Calculated properties

[DFT (r2SCAN)] indium gallium zinc oxide (ZnInGaO4) in R3m, interstitial K: closest potassium–oxygen distance, charge state +1 = 2.28 angstrom
[HSE06 on r2SCAN+rVV10 geometries] Zr-doped tetragonal HfO2 (P42/nmc, 75% cation substitution) with dopants sequentially filling adjacent cation planes perpendicular to the a axis of the polar phase, fully relaxed Zr24Hf8O64 supercell (remark: not checked against measurements): highest occupied electronic level measured from that of the polar Pca2_1 structure, with energies lined up at the anions = -0.20 eV, conduction-band offset relative to the polar Pca21 phase (anion-aligned) = -0.01 eV
[optB88-vdW//r2SCAN+rVV10] bare Mo(110), reaction MoO2(acac)2 → C10H13MoO6* + H* (by C-H scission; MoO2(acac)2 = bis(acetylacetonato)dioxomolybdenum) at a full inhibitor layer of acetylacetone (enol) (bound by Hacac → C5H7O2* + ½ H2; 3.3 per nm²), 1.54 nm² cell (remark: not checked against measurements; a product has no bond to the surface, and might desorb): ΔE_rxn (separated reactants → adsorbed products) = -0.58 eV
[harmonic transition-state theory on rev-vdW-DF2] the reaction SiHSiH* → 2 SiH* on Ru(10-11) (remark: this method missed its lab check on barriers; an adsorbate has partly split): log10 of the rate constant of the forward reaction in s⁻¹ at 200 °C = 5.2, log10 of the rate constant of the forward reaction in s⁻¹ at 300 °C = 6.5, log10 of the rate constant of the forward reaction in s⁻¹ at 400 °C = 7.5
[RPBE on r2SCAN geometries] Cu substituted at the Ta position in non-crystalline Cu50Ta50, sample mean, one value per site (remark: not checked against measurements; a learned potential made the glass; only 2 sites gave a value): E_sub with μ_Cu and μ_Ta set to the bulk elements = 0.44 eV
[rev-vdW-DF2//r2SCAN+rVV10] copper (110) surface, bare before adsorption, with 5.6 × 10¹⁴ Br atoms/cm² adsorbed, removal of one surface atom as Cu(g), in-plane supercell area: 0.72 nm2 (remark: not checked against measurements; an upper bound): minimum removal energy over the sites sampled, any ligands coming from the surface = 4.01 eV
[r2SCAN+rVV10] amorphous SiO2 surface bearing 4.1 OH groups per nm², reaction [C8H11O2Si]* + Mo(CO)6 → [C8H11O2Si]Mo(CO)5* + CO at a full inhibitor layer of trimethoxy(phenyl)silane (bound by SiPh(OMe)3 + H* → SiC8H11O2* + CH4O; 2.1 per nm²), 1.45 nm² periodic slab model (remark: not checked against measurements; one patch of a glass that a learned potential made; the slab has a lower form): saddle-point energy relative to the isolated reactants = 0.63 eV, barrier height measured from the adsorbed state = 1.26 eV, ΔE_rxn (separated reactants → adsorbed products) = 0.15 eV, reaction energy from the separated reactants to the separated products = 0.40 eV
[harmonic transition-state theory on r2SCAN+rVV10//rev-vdW-DF2] the reaction CH2C* → CHC* + H* on Si-terminated tetragonal MoSi2(112) (remark: the same calculation in rev-vdW-DF2 missed its lab check on barriers; the surface itself rearranges): log10 of the rate constant of the forward reaction in s⁻¹ at 200 °C = -2.1, log10 of the rate constant of the forward reaction in s⁻¹ at 300 °C = 0.6, log10 of the rate constant of the forward reaction in s⁻¹ at 400 °C = 2.5
[rev-vdW-DF2] parallel-stacked bilayer MoSe2 at the midpoint of the sliding path from AbA BcB to AbA CaC, strain: -2% biaxial, stacking order: bottom → top, anions: uppercase (remark: not checked against measurements; sensitive to the choice of valence shells): energy relative to AbA BcB stacking = 15.72 meV per unit cell, interlayer distance between facing atomic planes = 3.310 angstrom
[PBEsol on r2SCAN geometries] Mo substituted at the Ti position in non-crystalline Ti42C17N41, sample mean, one value per site (remark: not checked against measurements; a learned potential made the glass; sites were chosen for an easy hop of the host's atom): vacancy binding energy, E_b, with a neighbouring Ti vacancy (positive if attractive) = 0.05 eV, ΔE‡ for the hop into a neighboring Ti vacancy = 2.01 eV, activation energy of the vacancy hop relative to that of Ti itself (difference in barriers minus vacancy binding) = 0.59 eV
[DFT (r2SCAN)] vacancy-compensated La-doped Pca2₁ Hf0.5Zr0.5O2, La on 6.25% of cation sites and vacancies on 1.56% of O sites, (001) film, +1% biaxial strain, one Hf15Zr15La2O63 SQS (remark: not checked against measurements): lattice parameter a = 5.351 angstrom, cell length b = 5.128 angstrom, c = 5.095 angstrom
[LAK on r2SCAN geometries] amorphous oxide with a metal composition of In:Ga:Zn = 1:3:2, O atom (bonded to 2 Ga and 1 Zn; 3.54 Å from the defect) at an O vacancy holding one H (charge +1; as H on metal; the missing O was bonded to 1 In and 2 Ga; nearest metals Ga at 1.8 Å, In at 2.1 Å, Ga at 2.8 Å, Ga at 3.2 Å and Ga at 3.2 Å) (remark: such values missed their lab check; a learned potential made the glass): C_Q (e²qQ/h) of ¹⁷O = 4.00 MHz